Compound & Space group & System & Functional & Remark & Result \\
\hline
diamond cubic Si & Fd-3m & interstitial Sc, charge +2, spin 1/2, about C3v symmetry, nucleus: Si with 4 Si at 2.35 Å, 5.97 Å from the atom with the most spin, mean of 3 alike & PBEsol on HSE06 geometries & the isotropic part lacks core polarization & ²⁹Si isotropic hyperfine coupling constant -17.1 MHz; anisotropic part b of the silicon-29 hyperfine interaction (where A∥ = a + 2b) -0.69 MHz \\
pristine Cu(111) & - & reaction Co(CO)3(NO) → Co(CO)2(NO)* + CO*, in-plane cell area 0.88 nm² & r2SCAN+rVV10 & - & d$_{TS}$(Co–C) of the bond cleaved in the reaction 2.17 Å; lower limit of the transition-state imaginary frequency 121 cm^-1 \\
hydrogenated amorphous silicon carbonitride (SiCN:H) with 39% H (modelled as Si36N22C28H54) & - & reaction Si-H + H2S → Si-SH + H2 of one molecule with one Si-H bond, at one 1.5 Å bond picked for a low transition state, with the attacked Si bonded to 2 H, 1 N and 1 C, and the leaving H to 1 Si & rev-vdW-DF2 on r2SCAN+rVV10 geometries & barely checked against measurements; the glass is a bond-switching model; probably about 0.2 eV too low, to judge by coupled cluster on molecules & ΔE‡ (relative to the separated gas molecule and glass) 1.31 eV; energy barrier relative to the most stable pre-reaction complex at the bond 1.74 eV \\
oxygen vacancy (V_O) in the vicinity of the SiO$_{2}$/GaN(1$\bar{1}$00) interface & - & 2.2 Å from interface 2 in a-SiO$_{2}$, coordinated by 2 Si & HSE06 hybrid DFT & one site in one model; this method missed its lab check & thermodynamic charge transition level ε(+2/0) referenced to the GaN valence band maximum 0.94 eV; CTL (+2/0) depth below the GaN CBM 2.27 eV; ε(+2/0) − E$_{VBM}$, a-SiO$_{2}$ 2.15 eV; separation between the amorphous SiO$_{2}$ conduction-band edge and the +2/0 trap level, E$_{C}$ − E$_{t}$ 5.33 eV \\